{"formula": "pseudobrookite MgTi2O5", "case": "+2% (100) biaxial strain", "xc": "r2SCAN", "maximum first-shell O–neighbour separation r_max [Å]": 2.245, "ε_zz (z normal to the (100) plane) [%]": -1.595}
{"formula": "Tl2TaNbS5O", "sg": "Pmmm", "case": "P = 3 GPa", "xc": "PBEsol", "maximum first-shell O–neighbour separation r_max [Å]": 2.196, "relative volume variation [%]": -2.828}
{"formula": "WO3", "sg": "Cmcm", "xc": "PBE", "maximum first-shell O–neighbour separation r_max [Å]": 1.911}
{"formula": "GeSi2O6", "sg": "C2", "case": "+1% (010) biaxial strain", "xc": "PBE", "remark": "doubtful", "maximum first-shell O–neighbour separation r_max [Å]": 1.771}
{"formula": "Mg2Zn5O7", "sg": "Cm", "case": "+1.2% (001) biaxial strain", "xc": "PBEsol", "maximum first-shell O–neighbour separation r_max [Å]": 1.993, "ε_zz (z normal to the (001) plane) [%]": -1.069}
{"formula": "O'3-NaNiO2", "case": "-3.6% (001) biaxial strain", "xc": "r2SCAN", "maximum first-shell O–neighbour separation r_max [Å]": 1.878, "ε_zz (z normal to the (001) plane) [%]": 2.420}
{"formula": "Hf2NbVO8", "sg": "Cmm2", "case": "uniaxial strain ε = -1% along [100]", "xc": "PBEsol", "maximum first-shell O–neighbour separation r_max [Å]": 2.115, "mean strain normal to the load axis [%]": 0.155}
{"formula": "theta-Al2O3", "sg": "C2/m", "case": "+1% uniaxial strain along [001]", "xc": "PBEsol", "maximum first-shell O–neighbour separation r_max [Å]": 2.003, "mean strain normal to the load axis [%]": -0.332}
{"formula": "HfO2", "sg": "Pca21", "case": "-1.5% biaxial strain in the (001) plane", "xc": "PBEsol", "maximum first-shell O–neighbour separation r_max [Å]": 2.203, "ε_zz (z normal to the (001) plane) [%]": 1.057}
{"formula": "W2SO9", "sg": "Cmmm", "case": "P = 3 GPa", "xc": "PBE", "maximum first-shell O–neighbour separation r_max [Å]": 1.912, "relative volume variation [%]": -1.640}
{"formula": "BaSrZn2O2S2", "sg": "Amm2", "case": "-0.75% (001) biaxial strain", "xc": "PBEsol", "maximum first-shell O–neighbour separation r_max [Å]": 1.972, "ε_zz (z normal to the (001) plane) [%]": 0.636}
{"formula": "BaSrZr2O6", "sg": "Amm2", "case": "+1.5% (100) biaxial strain", "xc": "PBEsol", "maximum first-shell O–neighbour separation r_max [Å]": 2.162, "ε_zz (z normal to the (100) plane) [%]": -0.805}
{"formula": "BiFeTa2O8", "sg": "Cm", "case": "uniaxial strain ε = -1% along [010]", "xc": "PBEsol", "maximum first-shell O–neighbour separation r_max [Å]": 2.446, "mean strain normal to the load axis [%]": 0.290}
{"formula": "WMoO6", "sg": "P2_1", "case": "[100]–[010] shear strain: +1.12%", "xc": "PBEsol", "remark": "doubtful", "maximum first-shell O–neighbour separation r_max [Å]": 1.912}
{"formula": "GeO2", "sg": "C2/c", "case": "+1% (001) biaxial strain", "xc": "PBEsol", "maximum first-shell O–neighbour separation r_max [Å]": 1.758, "ε_zz (z normal to the (001) plane) [%]": -0.312}
{"formula": "MgZn5O6", "sg": "Cm", "case": "uniaxial strain ε = +3.6% along [001]", "xc": "PBE", "maximum first-shell O–neighbour separation r_max [Å]": 2.026, "mean strain normal to the load axis [%]": -1.279}
{"formula": "BaCaTi2O6", "sg": "Imm2", "case": "-1% (001) biaxial strain", "xc": "PBEsol", "maximum first-shell O–neighbour separation r_max [Å]": 1.952, "ε_zz (z normal to the (001) plane) [%]": 0.752}
{"formula": "BaSrTiSnO6", "sg": "Pmmm", "case": "P = 5 GPa", "xc": "PBE", "maximum first-shell O–neighbour separation r_max [Å]": 2.062, "relative volume variation [%]": -3.029}
{"formula": "NaLiTi2O4", "sg": "C2/m", "case": "-1% biaxial strain in the (001) plane", "xc": "PBEsol", "maximum first-shell O–neighbour separation r_max [Å]": 2.254, "ε_zz (z normal to the (001) plane) [%]": 0.467}
{"formula": "SrTiO2Se", "sg": "Pmm2", "case": "at 7.5 GPa", "xc": "LDA", "maximum first-shell O–neighbour separation r_max [Å]": 1.916, "relative volume variation [%]": -9.026}
{"formula": "BaCa2Ti3O9", "sg": "Cmmm", "case": "at 6 GPa", "xc": "r2SCAN", "maximum first-shell O–neighbour separation r_max [Å]": 1.951, "relative volume variation [%]": -2.940}
{"formula": "HfTiO4", "sg": "Pnc2", "xc": "PBE", "maximum first-shell O–neighbour separation r_max [Å]": 2.247}
{"formula": "TiWO5", "sg": "Pmn21", "case": "+1% biaxial strain in the (001) plane", "xc": "PBEsol", "maximum first-shell O–neighbour separation r_max [Å]": 2.005, "ε_zz (z normal to the (001) plane) [%]": -0.778}
{"formula": "LaHfNO2", "sg": "I2_12_12_1", "xc": "r2SCAN", "maximum first-shell O–neighbour separation r_max [Å]": 2.174}
{"formula": "BiAlO3", "sg": "R3m", "case": "+3% (0001) biaxial strain, out-of-plane dimension fixed", "xc": "r2SCAN", "remark": "doubtful", "maximum first-shell O–neighbour separation r_max [Å]": 2.033}
{"formula": "mullite-type Bi2Al4O9", "case": "-1% (001) biaxial strain", "xc": "PBEsol", "maximum first-shell O–neighbour separation r_max [Å]": 2.168, "ε_zz (z normal to the (001) plane) [%]": 0.564}
{"formula": "CuGaO2", "sg": "Cmc2_1", "case": "+0.75% (001) biaxial strain", "xc": "rev-vdW-DF2", "maximum first-shell O–neighbour separation r_max [Å]": 2.174, "ε_zz (z normal to the (001) plane) [%]": -1.269}
{"formula": "SnSi2GeO8", "sg": "C2", "case": "uniaxial strain ε = +3.6% along [010]", "xc": "PBEsol", "maximum first-shell O–neighbour separation r_max [Å]": 1.745, "mean strain normal to the load axis [%]": -0.479}
{"formula": "W2MoO9", "sg": "Cmmm", "case": "+1.5% (001) biaxial strain", "xc": "PBEsol", "maximum first-shell O–neighbour separation r_max [Å]": 1.929, "ε_zz (z normal to the (001) plane) [%]": -0.171}
{"formula": "LuSc5Ta2O14", "sg": "C2", "case": "+2.4% (001) biaxial strain", "xc": "PBEsol", "maximum first-shell O–neighbour separation r_max [Å]": 2.312, "ε_zz (z normal to the (001) plane) [%]": -1.657}
{"formula": "SnSiO4", "sg": "Cmmm", "case": "-4.5% biaxial strain in the (100) plane", "xc": "PBEsol", "maximum first-shell O–neighbour separation r_max [Å]": 2.189, "ε_zz (z normal to the (100) plane) [%]": 2.248}
{"formula": "I2O5", "sg": "P2_1/c", "case": "-3% (010) biaxial strain", "xc": "r2SCAN", "maximum first-shell O–neighbour separation r_max [Å]": 1.985, "ε_zz (z normal to the (010) plane) [%]": 2.290}